crystal, symmetry, system, functional, softest optical mode frequency at q = 0 (negative if unstable) [1/cm]
TiSiC2, P63mc, +3% biaxial strain in the (0001) plane, GGA-PBE, 101.7
trigonal Hg2 S1 Te1, P3m1, biaxially strained by +1% in the (0001) plane, vdW-DF, 10.19
trigonal Cd1 Mg1 O3 Zn1, P3m1, biaxially strained by +0.5% in the (0001) plane, MACE-MPA-0 (machine-learned potential), 32.37
trigonal Cd2 S1 Se1, P3m1, [0001] axis strained uniaxially by +1.5%, GGA-PBEsol, 38.02
orthorhombic Al4 As3 P1, Amm2, -, GFN1-xTB (tight binding), 48.88
rutile tin dioxide, P4₂/mnm, at p = 8 GPa, GGA-PBE, -55.12
tetragonal BST50 (BaSrTi₂O₆), P4/mmm, [001] axis strained uniaxially by -0.75%, rigid-ion Morse (force field), 118.1
CoNiSn2, P4/mmm, -, PET-OMat-S (machine-learned potential), 54.74